DFT results

rev-vdW-DF2 gives the reaction CH2C* + O* → CHC* + OH* on Ir(100) (remark: a stray imaginary mode, so a lower structure may lie near) a r(C···H) of the scissile bond in the transition structure of 1.26 Å, a H–O distance in the transition state, forming bond of 1.47 Å, a modulus of the imaginary harmonic frequency of the transition structure on a rigid slab of 904 1/cm, a Q_ads^TS (Bader, net) of -1.13 e and a ZPE difference between transition state and initial state of -0.19 eV.
rev-vdW-DF2 gives the reaction CHNH2* → CNH2* + H* on Co/Si-terminated CoSi2(110) a r(C···H) of the scissile bond in the transition structure of 1.57 Å, a modulus of the imaginary harmonic frequency of the transition structure on a rigid slab of 673 1/cm, a Q_ads^TS (Bader, net) of -0.57 e and a ZPE difference between transition state and initial state of -0.17 eV.
rev-vdW-DF2 predicts that the reaction Mo((CH3)3CN)2(N(CH3)2)2* → Mo(CH3C(CH2)(CH3)N)((CH3)3CN)(N(CH3)2)2* + H* on Mo(321) precovered with 7.8 H per nm² (cell cross-section 1.67 nm^2) has a r(C···H) of the scissile bond in the transition structure of 1.53 Å, a modulus of the imaginary harmonic frequency of the transition structure on a rigid slab of 1048 1/cm, a Q_ads^TS (Bader, net) of -1.67 e and a ZPE difference between transition state and initial state of -0.14 eV.
rev-vdW-DF2 predicts that the reaction Rh(acac)(cod)* → Rh(CH3C(O)CHC(CH2)O)(cod)* + H* on Rh(211) precovered with 5.6 Al per nm² (1.78 nm² cell, acac: acetylacetonate, cod: 1,5-cyclooctadiene) has a r(C···H) of the scissile bond in the transition structure of 1.47 Å, a modulus of the imaginary harmonic frequency of the transition structure on a rigid slab of 821 1/cm, a Q_ads^TS (Bader, net) of -1.72 e and a ZPE difference between transition state and initial state of -0.16 eV.
rev-vdW-DF2 predicts that the CH3CHCH3* → CH3CHCH2* + H* step on a θ-CuAl2(101) slab with mixed Al/Cu termination has a r(C···H) of the scissile bond in the transition structure of 1.78 Å, a modulus of the imaginary harmonic frequency of the transition structure on a rigid slab of 731 1/cm, a Q_ads^TS (Bader, net) of -0.75 e and a ZPE difference between transition state and initial state of -0.19 eV.
rev-vdW-DF2 predicts that the reaction cyclo[CH2CH2CH2CHCHCH]* → chd* + H* on Al/Ru-terminated RuAl(110) (chd: 1,3-cyclohexadiene) has a r(C···H) of the scissile bond in the transition structure of 1.50 Å, a modulus of the imaginary harmonic frequency of the transition structure on a rigid slab of 684 1/cm, a Q_ads^TS (Bader, net) of -0.51 e and a ZPE difference between transition state and initial state of -0.10 eV.